* PdPb3O4 in I4/mmm: MACE-MPA-0 (machine-learned potential) formation energy per atom -0.87 eV atom⁻¹
* Ga2In2S3Se3 in R3, S_Se⁰, 40-atom cell, from the pure elements: GGA-PBEsol defect formation enthalpy ΔHf -0.25 eV
* Pt2B(010) in Pnnm, 11.2 Å film: GGA-PBEsol work function Φ 5.17 eV
* Ag3PdSc3O8 in C2/m, Cu_Ag (site 2 of 2), 1 in 6: HSE substitution energy -0.39 eV
* MoNb2(001) in I4/mmm, 9.7 Å film: WC N(E) within ~0.2 eV of EF 1.207 states/eV per atom
* HgCd4SeTe4 in Cm: GGA-PBEsol theoretical min. direct gap 0.176 eV
* SnIn3Cu8 in Cm, Va_Cu⁰ (site 4 of 4), 36-atom cell: HSE12 N(E) within ~0.4 eV of EF 0.171 states/eV per atom
* Y2PdAuAl4 in Amm2, (010) surface, 8.7 Å film: GGA-PBEsol E_surf 1.58 J/m2
* GaInAg2SeTe3 in P1: AM05 (remark: doubtful: the gap is so narrow that the bands may be inverted) harmonic mean of the directional hole effective masses 0.079 m₀
* FeLa in R-3m: HSEsol N(E) within ~0.2 eV of EF 0.764 states/eV per atom, spin polarization near EF -16.89 %
* CrMoTa4 in P4/mmm, Va_Mo⁰, 24-atom cell: OFR2 N(E) within ~0.4 eV of EF 0.976 states/eV per atom
* Mo2Nb2C3 in C2/m, Sc_Nb, 1 in 8: MS-B86bl N(E) within ~0.4 eV of EF 0.382 states/eV per atom
* GaInCu6 in P-6m2, In_Cu⁰ (site 1 of 2), 24-atom cell, from the pure elements: r2SCAN+SOC (remark: doubtful: it includes the strain energy of another functional's geometry) defect formation enthalpy ΔHf 0.89 eV
* RhLiRb2H6(11-20) in P-3m1, 8.9 Å film: HSE theoretical min. direct gap 3.568 eV
* Mo2NbTa(010) in Cmm2, 11.4 Å film: HSE N(E) within ~0.2 eV of EF 0.699 states/eV per atom
* InKH(11-20) in R-3m, 5.1 Å film: PET-MAD-S 1.6 (machine-learned potential) E_surf 0.38 J/m2